With r2SCAN, we obtain for the point defect Va_O^{0} in ThSc8Ca3O16 [Pmn2_1] a vacancy-induced Δμ_tot of 1.24 μB.
With r²SCAN+D4, we obtain for SiAs2Te4 [R-3m] a bulk modulus B_0 of 37 GPa.